Crystal & Symmetry & Case & Functional & Result \\
\hline
tetragonal Au2Si2Th & #139 & (100)-oriented surface, 8.6 Å slab & DFT (PBEsol) & electron work function 4.42 eV \\
BaSr2Ga2Si2 & - & (010) film, about 12 Å thick (on the ordered crystal's own axes) & r2SCAN meta-GGA & density of electronic states g(E) within roughly 0.2 eV on either side of the Fermi level 0.487 states/eV per atom \\
orthorhombic Pt2W & #71 & Sn substitutional on W, substituted fraction x = 1/9 & r2SCAN meta-GGA & cell length a 2.791 Å; unit-cell parameter b 3.954 Å; cell parameter along the c axis 8.349 Å; ⟨d_NN⟩ (dopant site, 12-fold coordination) 2.831 Å; volumetric strain based on volume per atom 1.242 % \\
tetragonal MgTi2Zr3 & #123 & (110)-oriented surface, 8.5 Å slab & DFT-LDA & density of electronic states g(E) within roughly 0.2 eV on either side of the Fermi level 1.487 states/eV per atom \\